First-principles data

Task: estimate the harmonic transition-state theory on RPBE//rev-vdW-DF2 result for the reaction Co(acac)3* → Co(CH3C(O)CHC(CH2)O)(acac)2* + H* on Co/Si-terminated CoSi(100) precovered with 20.5 Co per nm² (1.56 nm² cell, acac: acetylacetonate) (remark: may include the slab's own magnetism; may be too fast, as any rise to the separated fragments isn't counted).
Answer: log10 of the fraction of gas-phase collisions with the surface that lead to reaction at 300 °C -21.0

Q: What does harmonic transition-state theory on rev-vdW-DF2 give for H abstraction from adsorbed AlH3(N(CH3)3) to give adsorbed AlH2(N(CH3)3) and adsorbed H on Ru(0001) with 11.8 F nm⁻² preadsorbed (1.02 nm² cell) (remark: this method missed its lab check on clean surfaces' barriers; the saddle has no imaginary mode on a rigid slab; any barrier to entering the layer is left out; the saddle is mainly another motion than the bond's breaking; may be too fast, as any rise to the separated fragments isn't counted)?
A: The log10 of the reactive sticking coefficient at 300 °C, neglecting site blocking by the layer is 0.0.

Q: What does harmonic transition-state theory on RPBE//rev-vdW-DF2 give for the reaction CH3CH(CH3)OH* → CH3C(CH3)OH* + H* on Mo(110) precovered with 1.7 C6H6 per nm² (1.75 nm² cell) (remark: any barrier to entering the layer is left out; may be too fast, as any rise to the separated fragments isn't counted)?
A: The log10 of the reactive sticking coefficient at 300 °C, neglecting site blocking by the layer is -15.0.

Task: estimate the harmonic transition-state theory on rev-vdW-DF2 result for the reaction Ir(acac)(CO)2* → Ir(acac)(CO)* + CO* on Ir(211) precovered with 7.7 CO per nm² (1.82 nm² cell, acac: acetylacetonate) (remark: this method missed its lab check on clean surfaces' barriers; may be too fast, as any rise to the separated fragments isn't counted).
Answer: log10 of the reactive sticking coefficient at 300 °C, neglecting site blocking by the layer 0.0

Task: estimate the harmonic transition-state theory on RPBE//rev-vdW-DF2 result for the reaction Rh(hfac)(CO)2* → Rh(CO)2* + hfac* on Rh(211) precovered with 5.6 CO per nm² (1.78 nm² cell, hfac: hexafluoroacetylacetonate) (remark: the barrier may be too high, as the path starts above the reactants' lowest state; DFT didn't follow the whole path; may be too fast, as any rise to the separated fragments isn't counted).
Answer: log10 of the reactive sticking coefficient at 300 °C, neglecting site blocking by the layer -28.7

Q: What does harmonic transition-state theory on r²SCAN+rVV10//rev-vdW-DF2 give for the reaction Rh(CH2CHCH2)(CO)2* → Rh(CO)2* + CH2CHCH2* on Si-terminated MnP-type RhSi(011) (axes b < a < c) precovered with 3.8 CH2CHCH2 per nm² (1.58 nm² cell) (remark: the same calculation in rev-vdW-DF2 missed its lab check on clean surfaces' barriers; the layer has a lower arrangement that the search missed; the saddle has no imaginary mode on a rigid slab; the surface itself rearranges; any barrier to entering the layer is left out; may be too fast, as any rise to the separated fragments isn't counted)?
A: The log10 of the reactive sticking coefficient at 300 °C, neglecting site blocking by the layer is 0.0.

Q: What does harmonic transition-state theory on RPBE//rev-vdW-DF2 give for the reaction AlI3* → AlI2* + I* on Al-terminated θ-CuAl2(001) precovered with 2.2 dmap per nm² (1.83 nm² cell, dmap: 1-dimethylamino-2-propoxide) (remark: the surface itself rearranges; any barrier to entering the layer is left out; may be too fast, as any rise to the separated fragments isn't counted)?
A: The log10 of the reactive sticking coefficient at 300 °C, neglecting site blocking by the layer is -3.9.

Task: estimate the harmonic transition-state theory on RPBE//rev-vdW-DF2 result for H loss from Si3H8* to give SiH3SiHSiH3* and H* on the Si-terminated (112) facet of tetragonal-phase MoSi2 already carrying 8.1 Cl adatoms per nm² (1.24 nm² cell) (remark: the layer has a lower arrangement that the search missed; the surface itself rearranges; the layer rearranges into a higher form than its reference, and a lower one may exist; may include a further rebuilding of the surface).
Answer: log10 of the reactive sticking coefficient at 300 °C, neglecting site blocking by the layer -31.7

Task: estimate the harmonic transition-state theory on r²SCAN+rVV10//rev-vdW-DF2 result for the reaction WOF4* → WOF3* + F* on Si-terminated tetragonal WSi2(112) precovered with 14.5 F per nm² (1.24 nm² cell) (remark: the same calculation in rev-vdW-DF2 missed its lab check on clean surfaces' barriers; the layer has a lower arrangement that the search missed; the surface itself rearranges; the layer rearranges into a higher form than its reference, and a lower one may exist; may include a further rebuilding of the surface; may be too fast, as any rise to the separated fragments isn't counted).
Answer: log10 of the reactive sticking coefficient at 300 °C, neglecting site blocking by the layer -16.6

Q: What does harmonic transition-state theory on optB88-vdW//rev-vdW-DF2 give for TaF5(a) → TaF4(a) + F(a) on Si-terminated TaSi2(10-12) predosed to a coverage of 17.7 Ta atoms/nm² (1.53 nm² cell) (remark: the same calculation in rev-vdW-DF2 missed its lab check on clean surfaces' barriers; the layer has a lower arrangement that the search missed; the surface itself rearranges; a lower path, on which other bonds change too, may exist; may be too fast, as any rise to the separated fragments isn't counted)?
A: The log10 of the fraction of gas-phase collisions with the surface that lead to reaction at 300 °C is 0.0.